First-principles data

PBEsol + harmonic transition-state theory on rescaled r2SCAN geometries and vibrations predicts that interstitial B (B_i) diffusion in WC [No. 187] (kick-out of C by B, fastest direction within the (001) plane, 1 bar each of B2H6 and H2, dilute limit, no compound formation) (remark: not checked against measurements; a lower path may have been missed; beyond the dilute limit, so only a formal value) has a log₁₀[Φ/(atoms m⁻¹ s⁻¹)] at 400 °C of -9.4 and a log₁₀[Φ/(atoms m⁻¹ s⁻¹)] at 800 °C of 4.5.
rev-vdW-DF2 predicts that the HCOOH* → HCOO* + H* step on an Ru(10-15) slab with 1.2 chd per nm² already adsorbed (1.69 nm² cell, chd: 1,3-cyclohexadiene) (remark: not checked against measurements) has a reaction energy for separately adsorbed reactants and products of -1.27 eV.
DD-PBE0 on HSE06 geometries gives Ge on Si's site next to Hf on Si's site in α-quartz SiO2 [P3221] (charge -1, spin 1/2, about C1 symmetry, nucleus: Si with 4 O at 1.59 to 1.63 Å, 3.08 Å from the atom with the most spin) (remark: a lower, rearranged state exists; the isotropic part lacks core polarization) an A_iso(²⁹Si) of -8.39 MHz and an A_dip(²⁹Si) (A∥ = A_iso + 2A_dip) of -0.75 MHz.
harmonic transition-state theory on RPBE//rev-vdW-DF2 predicts that the reaction Cu(CH3)* → Cu* + CH3* on Al/Cu-terminated θ-CuAl2(101) has a decadic logarithm of the forward rate coefficient in s⁻¹ at 200 °C of 12.8, a decadic logarithm of the forward rate coefficient in s⁻¹ at 300 °C of 12.8, a decadic logarithm of the forward rate coefficient in s⁻¹ at 400 °C of 12.8 and a log10 of the reverse rate constant in s⁻¹ at 300 °C, per site at unit coverages of 9.4.
CCSD(T)//ωB97X-D3(BJ) predicts that the gas-phase proton-transfer reaction SiHCl2I + HI → SiCl2I2 + H2 (remark: the same calculation in ωB97M-V missed its lab check on activation energies; its basis overbinds saddles with such heavy atoms, so the barrier is probably too low) has a singlet TS enthalpy relative to isolated reactants (T = 298 K) of 184.5 kJ mol⁻¹.
r2SCAN meta-GGA gives Ag_Mg in periclase (MgO) (charge -1, atom: O with 5 Mg at 1.95 to 2.10 Å and 1 Ag at 2.31 Å, 2.3 Å from the defect) an O Bader charge q (ground state) of -1.60 e and a Bader charge difference Δq of O (defective minus pristine crystal) of 0.07 e.
r2SCAN+rVV10 gives the etch step (*N)SiF3 + CH3F(g) → *N(CH3) + SiF4(g) (CH3F breaking the last Si-N back bond; once the site has reacted with 2 HF) on β-Si3N4(0001) surface with 6.0 F atoms and 6.0 NH groups per nm² (simulation cell of 1.50 nm²) (remark: charges from the smooth valence density) a Bader charge on the reacting Si in the TS of 3.26 e, a Bader charge on the reacting N in the TS of -2.07 e, a Bader charge on the reacting C in the TS of 0.09 e and a Bader charge on the reacting F in the TS of -0.77 e.
r2SCAN ΔSCF on r2SCAN+rVV10 geometries predicts that a Ti atom (in F2HOTi; bonded to 2 F and O, and to 2 O of the surface) of the adsorbed product of the step O-TiF3* + H2O → O-TiF2(OH)* + HF (earlier: TiF4 binds at O-H and loses F as HF) on hydroxylated anatase TiO2(001), with 4.7 terminal OH per nm² (coverage 0.78 per nm²) (remark: not checked against measurements; the real surface's full reconstruction is left out; the product may have lower forms; less sure, as electrons probably drifted into a level that the hole pulls down; less sure for a transition metal in a compound) has a ΔE_B(Ti 2p3/2) relative to Ti bound to 4 F in TiF4(g) of -3.53 eV and a final-state term of ΔBE(Ti 2p3/2) vs. gas-phase TiF4 (reference Ti bonded to 4 F) of -2.62 eV.
LAK on r2SCAN geometries gives rutile GeO2 (P42/mnm) with Cl/(Cl+O) = 1.04% (7.5×10²⁰ cm⁻³) (non-SOC calculation, ordered array of neutral impurities, host at its undoped r2SCAN lattice constants) (remark: the same calculation in HSE06 missed its lab check) a theoretical E_g(doped) − E_g(undoped), taken between host-like band edges of -0.005 eV.
transition-state theory on rev-vdW-DF2//r2SCAN+rVV10 predicts that the reaction O-H* + SiCl4 → O-SiCl3* + HCl (first ligand exchange) on hydroxylated β-phase Ga2O3(010) surface, with terminal and bridging OH densities of 5.8 and 5.8 nm⁻² (in-plane supercell area of 1.37 nm²) (remark: r2SCAN+rVV10 missed its lab check on barriers; a higher saddle may lie on the way; other bonds change too) has a log10 k for the surface reaction of the adsorbed reactant (k in s⁻¹, 100 °C) of 6.1, a log10 k for the surface reaction of the adsorbed reactant (k in s⁻¹, 200 °C) of 8.0, a log10 k for the surface reaction of the adsorbed reactant (k in s⁻¹, 300 °C) of 9.3 and a log10 k for the surface reaction of the adsorbed reactant (k in s⁻¹, 400 °C) of 10.1.
DFT-LDA gives a bilayer of H-MoSeTe (Te-Mo-Se from the bottom) on H-MoSeTe (Se-Mo-Te from the bottom) in AbA CbC stacking (registry given bottom first, anions in caps) (remark: not checked against measurements) a stacking energy relative to AbA BaB of 65.23 meV per unit cell, a perpendicular distance between facing atomic planes of neighbouring layers of 3.727 Å, a rigid-layer shear mode frequency of 5.6 1/cm and a rigid-layer breathing mode frequency of 21.3 1/cm.
r2SCAN+rVV10 predicts that the band of the Hf-Cl stretch of Cl bonded to Hf (one mode per cell) at the reacting site after the step HfCl4 → HfCl3* + Cl* on bare rutile SnO2(110) (1.3 nm² cell) (remark: the product may have lower forms) has an avg. bond length (stretching bonds) of 2.303 Å and a k_∥ (Cartesian, interatomic, along the bond) of 15.9 eV/Å².
r2SCAN-D4/SMD//B3LYP-D4 with no outer waters predicts that the aqueous conversion of [MoO(C3H2O4)(OH)(H2O)2] (distorted octahedral, doublet, ligand bound by 2 carboxyl O) to [MoO(C3H3O4)(OH)2(H2O)2] (octahedral, doublet, ligand bound by 1 carboxyl O, protonated at carboxyl O) (balanced by liquid water; ligand, in any protonation state: malonate) (remark: not checked against measurements) has a ΔG⦵ at 25 °C of 4.4 kJ mol⁻¹.
HSE06 hybrid DFT gives interstitial C near the SiO2 interfaces with the +c and −c polar faces of 4H-SiC (interface model 3) (0.6 Å into the amorphous SiO2 from interface 2, the C face, (000-1), of 4H-SiC against SiO2, bonded to 1 C + 1 O at charge +2, bonded to 1 C + 1 H + 2 Si at charge -2) (remark: one site in one model; includes a wider rearrangement of the stack; the defect moves or rebonds away from this site; this method missed its lab check; includes rebonding) a fixed-geometry 0 → -1 level above the valence-band edge of 4H-SiC of 3.65 eV, a Franck-Condon relaxation energy in charge state -1 after the vertical transition from 0 of 0.87 eV, a fixed-geometry -1 → 0 level above the valence-band edge of 4H-SiC of 1.36 eV, a Franck-Condon relaxation energy in charge state 0 after the vertical transition from -1 of 1.42 eV and a mass-weighted atomic displacement on charge capture or emission, ΔQ (0/-1) of 13.2 amu^½ Å.
DD-PBE0 on HSE06 geometries predicts that the (Hf_Al–Hf_Al) defect complex in wurtzite AlN [No. 186] (charge -1, spin 1/2, about Cs symmetry, nucleus: Al with 4 N at 1.77 to 1.90 Å, 3.32 Å from the atom with the most spin) has an aluminum-27 nuclear quadrupole coupling eQV_zz/h of -5.10 MHz and a Voronoi atomic spin population ρ of 0.010 electrons.
r2SCAN meta-GGA predicts that an O atom (bonded to 1 In, 1 Ga and 1 Zn; 2.88 Å from the defect) at an O vacancy (charge 0; the missing O was bonded to 1 Ga and 2 Zn; nearest metals Zn at 1.6 Å, Ga at 1.6 Å, Zn at 2.1 Å, Zn at 3.3 Å and Ga at 3.3 Å) in a-In–Ga–Zn–O with cation ratio In:Ga:Zn = 1:1:2 (remark: not checked against measurements; a learned potential made the glass; includes a lasting rearrangement of the glass; with the core hole its sign may differ) has an initial-state oxygen 1s core-electron binding energy minus its mean value in the film without defects of -0.30 eV and an O 1s binding energy shift without final-state effects, relative to the same atom in the absence of the defect of -0.08 eV.